DFT results

With r2SCAN, we obtain for V(P)^0 in CrCoP [No. 62] (P-rich) a unrelaxed formation energy of 3.95 eV and a change of net moment of 0.7 μB. Calculations on V(O)^0 in cubic Gd2O3 (O-rich) with r2SCAN yield a unrelaxed formation energy of 6.90 eV and a change of net moment of 0.0 μB. With r2SCAN, we obtain for V(Mg)^0 in Mg2GeSiN4 [No. 31] (Mg-rich) a unrelaxed formation energy of 6.93 eV and a change of net moment of 2 μB. Calculations on V(Mo)^0 in B19 MoIr (Mo-rich) with r2SCAN yield a unrelaxed formation energy of 3.57 eV and a change of net moment of 0.0 μB. Calculations on Vac(Si)^0 in ZrVSi [No. 129] (Si-rich) with r2SCAN yield a unrelaxed formation energy of 4.30 eV and a change of net moment of 0.0 μB. Calculations on a neutral Rh vacancy in RhGa3 [P42/mnm] (Rh-rich) with r2SCAN yield a unrelaxed formation energy of 3.24 eV and a change of net moment of 0.0 μB. With r2SCAN, we obtain for V(Al)^0 in Ca3Cu2Al7 [No. 166] (Wyckoff position 18h (0.16, 0.84, 0.26), in the Al-rich limit) (remark: ends as Cu on Al's site beside a vacancy of Cu) a unrelaxed formation energy of 1.70 eV and a change of net moment of 0.0 μB. Calculations on a neutral In vacancy in InGeSe3 [P-31m] (In-rich) with r²SCAN+rVV10 (remark: ends as Se on In's site beside a vacancy of Se) yield a unrelaxed formation energy of 4.79 eV and a change of net moment of 1 μB.